Calculated properties

With HSE, we obtain for Ca4Ru2CoIrSn8 (Cm, No. 8) a density of states within about 0.4 eV of the Fermi energy of 0.384 states/eV per atom.
Calculations on a neutral carbon interstitial (C_i) in TaWMo2N4 (C2, No. 5) (24-site supercell) with GGA-PBEsol yield a density of states within about 0.4 eV of the Fermi energy of 0.399 states/eV per atom.
Calculations on a substitutional iron impurity at the tin site (FeSn) in NbSnS2Se2 (P-3m1, No. 164) (1 out of 4) with optB88-vdW yield a density of states within about 0.4 eV of the Fermi energy of 0.485 states/eV per atom and a largest on-site spin moment of 1.385 μ_B.
Calculations on ScPd4As2 (P4_2/mnm, No. 136) with HSE yield a density of states within about 0.4 eV of the Fermi energy of 0.404 states/eV per atom.
With HISS, we obtain for a substitutional lead impurity at the tin site (PbSn) (site 2 of 3) in La4GaSn3 (Pmm2, No. 25) (1 out of 12) a density of states within about 0.4 eV of the Fermi energy of 0.636 states/eV per atom.
Calculations on Y2Fe3Al (R-3m) with HSE yield a density of states within about 0.4 eV of the Fermi energy of 0.604 states/eV per atom, a spin polarization P close to the Fermi level of -20.46 % and a largest on-site spin moment of 2.752 μ_B.
Calculations on the neutral magnesium vacancy (VMg) (site 2 of 3) in Ba2Mg4GaSn3 (P-4m2, No. 115) (30-site supercell) with SOGGA11 yield a density of states within about 0.4 eV of the Fermi energy of 0.460 states/eV per atom.
With HSE, we obtain for Te substituting for As in Rb4PtAs2 (R-3m) (1 in 8) a density of states within about 0.4 eV of the Fermi energy of 0.619 states/eV per atom.
With HISS, we obtain for a neutral iridium antisite on the nickel site (IrNi) (4-fold site) in Y2IrNi3As4 (P-4m2, No. 115) (30-site supercell) a density of states within about 0.4 eV of the Fermi energy of 0.265 states/eV per atom.
With vdW-DF3-opt2, we obtain for AlB2-type ScB2 a density of states within about 0.4 eV of the Fermi energy of 0.297 states/eV per atom.
Calculations on a substitutional sulfur impurity at the phosphorus site (SP) in SrScP (P4/nmm, No. 129) (1 out of 8) with HSE yield a density of states within about 0.4 eV of the Fermi energy of 0.547 states/eV per atom.
With vdW-DF-C09, we obtain for As3S2 (C2/m) a density of states within about 0.4 eV of the Fermi energy of 0.390 states/eV per atom.
Calculations on Y2Pd5Si2 (P4/mmm, No. 123) with r²SCAN yield a density of states within about 0.4 eV of the Fermi energy of 0.324 states/eV per atom.
Calculations on a substitutional aluminum impurity at the tin site (AlSn) (site 2 of 3) in La2IrSn8 (Cmmm, No. 65) (1 out of 24) with GGA-PBEsol yield a density of states within about 0.4 eV of the Fermi energy of 0.407 states/eV per atom.
With GGA-PBEsol, we obtain for Sc3Cu2Zn3 (P-62m) a density of states within about 0.4 eV of the Fermi energy of 0.797 states/eV per atom.
Calculations on a substitutional selenium impurity at the tellurium site (SeTe) in MgPtTe (F-43m, No. 216) (1 out of 8) with GGA-PBEsol yield a density of states within about 0.4 eV of the Fermi energy of 0.195 states/eV per atom.